Calculated properties

* In2AsP (space group P-4m2), (112) surface: r²SCAN non-dissociative CH4 adsorption energy with the r2SCAN functional -0.10 eV